compound	space group	case	method	remark	lattice thermal conductivity within one 100 nm grain (a) [W/(m K)]	lattice thermal conductivity within one 100 nm grain (b) [W/(m K)]	lattice thermal conductivity within one 100 nm grain (c) [W/(m K)]
Sc₅YN₆	C2/m	T = 600 K	DFT (r2SCAN)	-	5.2	4.9	5.2
ordered MgSe₀.₅S₀.₅	R3̄m	T = 300 K	DFT (r2SCAN)	-	4.3	4.3	3.7
tin tetraborate	Pmn2₁	T = 300 K	DFT (r2SCAN)	-	3.3	6.6	6.0
Ca₅BaTe₆	C2/m	T = 300 K	r2SCAN+rVV10	-	2.7	2.2	2.8
InHg₂CuS₄	Pmn2₁	T = 300 K	DFT (r2SCAN)	-	1.3	0.61	0.74
Hf2MoO6	P-1	at 300 K	r2SCAN+U	-	15	8.3	9.4
potassium neodymium tungstate	C2/m	T = 300 K	DFT (r2SCAN)	-	2.2	1.9	2.1
ordered CdTe₀.₂₅Se₀.₅S₀.₂₅	I4̄2m	T = 300 K	r2SCAN+rVV10	-	1.9	1.9	1.8
SbB₂O₄F	P3₂	T = 600 K	DFT (r2SCAN)	-	1.2	1.2	2.3
Sc₁₁Ge₁₀	I4/mmm	T = 300 K	DFT (r2SCAN)	metallic, and in good metals electrons carry most of the heat; the lattice part leaves out scattering by electrons, so may be too high	1.8	1.8	1.2
Ca₂NAt	R3̄m	T = 300 K	DFT (r2SCAN)	-	3.0	3.0	1.1
SrSb2O4	C2/m	at 300 K	r2SCAN+rVV10	-	0.77	7.1	1.4